Simulation summary

r²SCAN + one-dimensional multiphonon theory with HSE06 coupling predicts that a Li-on-Hf substitution (Li_Hf) in baddeleyite-type HfO2 (M_tot = 1 μ_B at q = -2, M_tot = 0 μ_B at q = -3) (remark: one charge is never the lowest (negative U); the host also self-traps holes; from an extrapolated curve; near or past the s-wave limit, so it only shows fast capture; such values missed their lab check badly, and real capture can be far faster) has a direct multiphonon capture cross-section at 300 K (hole capture at charge -3) of 3.2e-12 cm². r²SCAN + one-dimensional multiphonon theory with HSE06 coupling predicts that Si on N's site in beta-Si3N4 [P63/m] (on the N site with 3 Si neighbours at a mean 1.73 Å, net spin 0 μB at charge +1 and 1 μB at charge 0) (remark: one charge is never the lowest (negative U); depends on where the coupling is taken; such values missed their lab check badly, and real capture can be far faster) has a direct multiphonon capture cross-section at 300 K (electron capture at charge +1) of 2.5e-14 cm².